Simulation summary

BEEF-vdW run on Hf5Zn2Al in I4/mmm finished: formation enthalpy = -0.2 eV/atom
RPA@r2SCAN run on Mo3Ta in Immm, no. 71 finished: formation enthalpy = -0.1 eV/atom
HSE06 run on SnIn6Sr2 in P-3m1, no. 164 finished: formation enthalpy = -0.3 eV/atom
N12 run on AgAuAl2O4 in P-6m2 finished: formation enthalpy = -1.9 eV/atom
PET-OMat-S (machine-learned potential) run on TaW6Ti in P4/mmm finished: formation enthalpy = -0.1 eV/atom
r2SCAN run on FeCo4Pt6Ni in Pmm2 (remark: doubtful: it includes the strain energy of another functional's geometry) finished: formation enthalpy = -0.2 eV/atom
HSE06 run on C6H8Cl2N2Ni in P2/c, no. 13 (remark: doubtful: it includes the strain energy of another functional's geometry) finished: formation enthalpy = -0.3 eV/atom
LDA run on Pb2Sn4STe5 in P3m1, no. 156 (remark: doubtful: it includes the strain energy of another functional's geometry) finished: formation enthalpy = -0.4 eV/atom
mBEEF run on MoHfSiC3 in P3m1, no. 156 (remark: doubtful: it includes the strain energy of another functional's geometry) finished: formation enthalpy = 0.1 eV/atom
r2SCAN run on AlIn3As3P in P3m1, no. 156 finished: formation enthalpy = -0.4 eV/atom
PBEsol run on Al5In2As4Sb3 in R3m, no. 160 finished: formation enthalpy = -0.2 eV/atom
LDA run on C4H7BrClNS2 in Cc, no. 9 (remark: doubtful: it includes the strain energy of another functional's geometry) finished: formation enthalpy = -0.2 eV/atom
PBEsol run on PtNi2Co2Fe in Amm2, no. 38, ordered Amm2 structure with 50% unlike-atom pairs finished: formation enthalpy = -0.1 eV/atom
PET-MAD-S 1.6 (machine-learned potential) run on Ag5Si in Amm2 finished: formation enthalpy = 0.2 eV/atom
PBEsol run on Mo3Co3Ru2 in Pmm2 finished: formation enthalpy = 0.2 eV/atom
HSE06 run on VRu2O6 in Cmmm, no. 65 (remark: doubtful: it includes the strain energy of another functional's geometry) finished: formation enthalpy = -1.4 eV/atom
PBEsol run on Ru4Si3Ge in R3, no. 146 finished: formation enthalpy = -0.6 eV/atom
PET-OMat-S (machine-learned potential) run on Ni3Te2 in Cmcm, no. 63 finished: formation enthalpy = -0.1 eV/atom
r2SCAN run on MoPt7 in I4/mmm finished: formation enthalpy = -0.2 eV/atom
PBEsol run on Ti3Ge in Pm-3n, no. 223 finished: formation enthalpy = -0.5 eV/atom
r2SCAN run on Pb4As2O in I4mm, no. 107 finished: formation enthalpy = -0.3 eV/atom
LDA run on In2Ag8Sb in C2/m, no. 12 (remark: doubtful: it includes the strain energy of another functional's geometry) finished: formation enthalpy = 0.1 eV/atom
r2SCAN run on ZrVCu2Ga4 in P4mm finished: formation enthalpy = -0.2 eV/atom
r2SCAN run on BaSCl in C2/m, no. 12 finished: formation enthalpy = -2.2 eV/atom
TM run on Cd2Ir4WMo in P4/mmm, no. 123 (remark: doubtful: it includes the strain energy of another functional's geometry) finished: formation enthalpy = -0.1 eV/atom
HSE06 run on Cd2Hg4Se3Te3 in P3m1 finished: formation enthalpy = -0.4 eV/atom
revTPSS run on Ni2VZrSi4 in P4mm, no. 99 (remark: doubtful: it includes the strain energy of another functional's geometry) finished: formation enthalpy = -0.7 eV/atom
LDA run on AlCuAgHf in F-43m, no. 216 finished: formation enthalpy = -0.2 eV/atom
PET-OMAD-S (machine-learned potential) run on SnInAg in R3m, no. 160 (remark: doubtful: it relaxed to a cell whose proportions differ from the given one's by over 8%) finished: formation enthalpy = 0.0 eV/atom
HSE06 run on Al2Co8TiW in P3m1, no. 156 (remark: doubtful: it includes the strain energy of another functional's geometry) finished: formation enthalpy = 0.0 eV/atom
HSE06 run on Sn2Zn4SSe5 in Cm finished: formation enthalpy = -0.6 eV/atom
PBEsol+D3 run on Ga6AlAs6Sb in R3m (remark: doubtful: it includes the strain energy of another functional's geometry) finished: formation enthalpy = -0.3 eV/atom